Computed values

InAl$_3$As$_4$ in P-43m, Ir dopant on an Al site, ordered phase of the alloy | DD-RSH-CAM | ZPL position for hole capture by a center of charge -1 1.45 eV | lattice reorganization energy λ (h⁺ capture, initial q = -1) 0.17 eV | average phonon energy for hole capture in charge state -1 28 meV | Huang–Rhys factor S (lower bound, hole capture, q = -1) 6.2 | classical hole capture barrier (q = -1) 2.35 eV | luminescence band maximum for radiative capture of a hole by the defect with charge -1 1.28 eV
a single Cl adatom on bare InAs(110) | transition-state theory on PBEsol with r2SCAN+rVV10's prefactor (remark: the same calculation in r2SCAN+rVV10 missed its lab check on barriers) | single-path hopping rate in the most favourable direction at 25 °C 1.8e+07 s⁻¹ | single-path hopping rate in the most favourable direction at 100 °C 1.7e+08 s⁻¹ | single-path hopping rate in the most favourable direction at 250 °C 2.3e+09 s⁻¹ | single-path hopping rate in the most favourable direction at 400 °C 9.8e+09 s⁻¹